Calculated properties

BaVO₃ (P2₁/m), on the lattice of SrVO3
functional: DFT-PBEsol
net magnetic moment μ: 0.2 μ_B/atom

Sc2CrIr9 (P4/mmm)
functional: vdW-DF2
net magnetic moment μ: 0.0 μ_B/atom

FePd₂Ga (P4/mmm)
functional: MS-PBEl
net magnetic moment μ: 0.8 μ_B/atom

MnW₅ (Cmmm), spins ferromagnetic
functional: optB86b-vdW
net magnetic moment μ: 0.2 μ_B/atom

MnTe₂ (Fd3̄m)
functional: DFT (LDA)
net magnetic moment μ: 1.0 μ_B/atom

Mg₆MnAs₂ (P6̄2m), +1.5% uniaxial strain along [0001], other dimensions held
functional: DFT-PBEsol
net magnetic moment μ: 0.4 μ_B/atom

PtPd₃Co₄ (I4/mmm)
functional: DFT (LDA)
net magnetic moment μ: 1.1 μ_B/atom

MnRuZnGa (F4̄3m), spins parallel
functional: optB86b-vdW
net magnetic moment μ: 0.8 μ_B/atom

SrRuFeO₆ (P3̄1m)
functional: DFT-PBEsol
remark: not the ground state
net magnetic moment μ: 0.3 μ_B/atom

CuTiO₃ (P1̄)
functional: DFT-PBEsol
net magnetic moment μ: 0.0 μ_B/atom

FeNi (R-3m)
functional: DFT (LDA)
net magnetic moment μ: 1.5 μ_B/atom
measured: Fe0.5Ni0.5 (alloy, Fm-3m): saturation moment per atom 1.56 μB (single crystal, 300 K, disordered, volume magnetization)

MnFe (Cmmm), +1.2% biaxial strain in the (010) plane
functional: HSE12s
remark: doubtful: the run may have ended in a false, metastable or unconverged electronic or spin state
net magnetic moment μ: 2.7 μ_B/atom

Mn₂Ga₃ (P3̄m1)
functional: PBEsol+SOC
net magnetic moment μ: 0.6 μ_B/atom

Co₃Ni (P6̄m2), +1% biaxial strain in the (0001) plane
functional: r2SCAN-L
net magnetic moment μ: 1.4 μ_B/atom

FeCo9Pd2 (P3m1), on the lattice of FeCo9Ni2
functional: DFT-r2SCAN
net magnetic moment μ: 1.6 μ_B/atom

Ti₂NbCu₆Al₃ (P4/mmm)
functional: DFT-PBEsol
net magnetic moment μ: 0.1 μ_B/atom

Co3Ga (Immm)
functional: DFT-PBEsol
net magnetic moment μ: 1.1 μ_B/atom

CrNiCo₄Al₂ (R3̄m)
functional: AM05
net magnetic moment μ: 0.7 μ_B/atom

CuCoP₂O₇ (C2), at 16 GPa
functional: LDA+U
remark: doubtful
net magnetic moment μ: 0.4 μ_B/atom

CuAgIrBr₆ (R3), +2.4% biaxial strain in the (0001) plane, other dimensions held
functional: DFT (LDA)
remark: doubtful: the smearing may have much effect on the result
net magnetic moment μ: 0.1 μ_B/atom

CoTl₂ (Fddd)
functional: DFT-PBEsol
net magnetic moment μ: 0.2 μ_B/atom

UCo₆Ge₆ (P6/mmm), +1.6% uniaxial strain along [11-20]
functional: DFT-PBEsol
remark: doubtful
net magnetic moment μ: 0.2 μ_B/atom

MnPdSeS3 (Cm), +1.6% uniaxial strain along [010]
functional: PBEsol+SOC
net magnetic moment μ: 0.5 μ_B/atom

Sc₂Fe₉Ga (P4/mmm)
functional: DFT (LDA)
net magnetic moment μ: 1.6 μ_B/atom

Co₅NiAl₆ (Cmmm), on the lattice of Ru5NiAl6
functional: DFT-r2SCAN
net magnetic moment μ: 0.3 μ_B/atom

SrIrRhO₆ (P3̄1m)
functional: DFT-HSE06
remark: doubtful: the run may have ended in a false, metastable or unconverged electronic or spin state
net magnetic moment μ: 0.1 μ_B/atom

VMoS2Se2 (R3m), -2.4% biaxial strain in the (0001) plane
functional: HSE06+D3(BJ)
net magnetic moment μ: 0.2 μ_B/atom

Gd₂WO₆ (I4̄2m)
functional: MVS
net magnetic moment μ: 1.6 μ_B/atom

Mn₄Co₈Sn₃Si (R3̄m), on the lattice of Mn4Co8Ge3Si
functional: DFT-r2SCAN
net magnetic moment μ: 1.3 μ_B/atom

MnRh₂SeO₈ (P2/m)
functional: DFT-PBEsol
net magnetic moment μ: 0.2 μ_B/atom

SnMn₃STe₃ (P3m1)
functional: DFT-HSE06
net magnetic moment μ: 1.9 μ_B/atom

Ti₂FeNi₉ (P4/mmm)
functional: SOGGA
net magnetic moment μ: 0.4 μ_B/atom